NiSi2, A-type step on the (111) surface, fluorite phase, stoichiometric step one trilayer high, modelled on the unreconstructed (113) vicinal surface with 5.5 Å wide terraces capped by a full Si–Ni–Si trilayer, edge termination favoured by PBEsol at midpoint chemical potentials, minimum coordination 5 at Si by GGA-PBEsol (remark: such dipoles came out smaller than the few measured ones) => step-edge dipole p_step per unit cell along the step (positive if the work function drops) -0.248 D
RuAl (#221), surface step running in the [011] direction on the (100) facet with aluminum termination, unreconstructed, one layer high, from the vicinal (3 -1 1) surface with terraces 6.3 Å wide, third lowest-energy edge termination in PBEsol at midway chemical potentials, whose least coordinated atom is Al with 7 neighbours, with 1 fewer Al atom per period than the crystal and its terraces would have by GGA-PBEsol (remark: such dipoles came out smaller than the few measured ones) => step-edge dipole p_step per unit cell along the step (positive if the work function drops) -0.845 D
Ru (P63/mmc), close-packed steps (A and B in turn) on the (0001) surface, unreconstructed, one layer high, from the vicinal (0 1 -1 12) surface with terraces 14.0 Å wide, mean of two alternating steps by r²SCAN+rVV10 on rescaled PBEsol geometries (remark: such dipoles came out smaller than the few measured ones) => step-edge dipole p_step per unit cell along the step (positive if the work function drops) 0.202 D
Rh (#225), A-type step on the (111) surface, one atomic layer in height, derived from (112) without reconstruction, steps separated by terraces of width 6.2 Å by r²SCAN+rVV10 on rescaled PBEsol geometries (remark: such dipoles came out smaller than the few measured ones) => step-edge dipole p_step per unit cell along the step (positive if the work function drops) 0.155 D
CoSi2, open step along [11-2] on the (111) surface, fluorite structure, unreconstructed, terrace ending in a whole Si-Co-Si layer, one layer high, from the vicinal (375) surface with terraces 9.4 Å wide, lowest-energy edge termination in PBEsol at midway chemical potentials, whose least coordinated atom is Si with 5 neighbours, with 1 more Si atom per period than the crystal and its terraces would have by GGA-PBEsol (remark: such dipoles came out smaller than the few measured ones) => step-edge dipole p_step per unit cell along the step (positive if the work function drops) 0.282 D
NiAl (#221), surface step running in the [010] direction on the (100) facet with aluminum termination, unreconstructed single-layer step, vicinal (301) surface, terrace width 8.6 Å, second most stable edge termination in PBEsol at mid-range chemical potentials, lowest-coordinated atom Al (CN 6), 0.5 excess Al atoms per period relative to bulk and terraces by RPBE on rescaled PBEsol geometries (remark: such dipoles came out smaller than the few measured ones) => step-edge dipole p_step per unit cell along the step (positive if the work function drops) -0.147 D
TiN (Fm-3m), A step (close-packed, with a square microfacet) on the N-ended (111) surface, unreconstructed, one layer high, from the vicinal (112) surface with terraces 6.9 Å wide, lowest-energy edge termination in PBEsol at midway chemical potentials, whose least coordinated atom is N with 3 neighbours, with 0.33 fewer N atoms per period than the crystal and its terraces would have by GGA-PBEsol (remark: such dipoles came out smaller than the few measured ones) => step-edge dipole p_step per unit cell along the step (positive if the work function drops) 0.981 D
Ir (#225), B-steps, running along a close-packed direction with triangular microfacets, on the (111) surface, one atomic layer in height, derived from (221) without reconstruction, steps separated by terraces of width 7.8 Å by LDA on rescaled PBEsol geometries (remark: such dipoles came out smaller than the few measured ones) => step-edge dipole p_step per unit cell along the step (positive if the work function drops) 0.195 D
WSi2, step along [1-10] on the (110) surface, C11b structure, unreconstructed, one layer high, from the vicinal (1 1 -1) surface with terraces 7.8 Å wide, lowest-energy edge termination in PBEsol at midway chemical potentials, whose least coordinated atom is Si with 5 neighbours, with 1 more Si atom per period than the crystal and its terraces would have by LDA on rescaled PBEsol geometries (remark: such dipoles came out smaller than the few measured ones) => step-edge dipole p_step per unit cell along the step (positive if the work function drops) -0.018 D
Cu (#225), [010]-oriented step edge on the (100) face, one atomic layer in height, derived from (701) without reconstruction, steps separated by terraces of width 12.5 Å by GGA-PBEsol (remark: such dipoles came out smaller than the few measured ones) => step-edge dipole p_step per unit cell along the step (positive if the work function drops) 0.100 D
Mo (#229), [0-11] step (for a miscut toward (100)) on the (211) surface, one atomic layer in height, derived from (12 5 5) without reconstruction, steps separated by terraces of width 15.3 Å by LDA on rescaled PBEsol geometries (remark: such dipoles came out smaller than the few measured ones) => step-edge dipole p_step per unit cell along the step (positive if the work function drops) 0.132 D
Al (Fm-3m), step along [011] on the (100) surface, unreconstructed, one layer high, from the vicinal (5 -1 1) surface with terraces 7.1 Å wide by RPBE on rescaled PBEsol geometries (remark: such dipoles came out smaller than the few measured ones) => step-edge dipole p_step per unit cell along the step (positive if the work function drops) 0.035 D
MoSi2, [1-10]-oriented step edge on the (110) face, C11b structure, unreconstructed, one layer high, from the vicinal (2 2 -1) surface with terraces 15.6 Å wide, third lowest-energy edge termination in PBEsol at midway chemical potentials, whose least coordinated atom is Mo with 5 neighbours, with 1 fewer Si atom per period than the crystal and its terraces would have by RPBE on rescaled PBEsol geometries (remark: such dipoles came out smaller than the few measured ones) => step-edge dipole p_step per unit cell along the step (positive if the work function drops) 0.571 D
Al3Sc, B-steps, running along a close-packed direction with triangular microfacets, on the (111) surface, L12 structure, unreconstructed, one layer high, from the vicinal (221) surface with terraces 8.3 Å wide, second lowest-energy edge termination in PBEsol at midway chemical potentials, whose least coordinated atom is Al with 7 neighbours, with 0.33 fewer Sc atoms per period than the crystal and its terraces would have by r²SCAN+rVV10 on rescaled PBEsol geometries (remark: such dipoles came out smaller than the few measured ones) => step-edge dipole p_step per unit cell along the step (positive if the work function drops) 0.297 D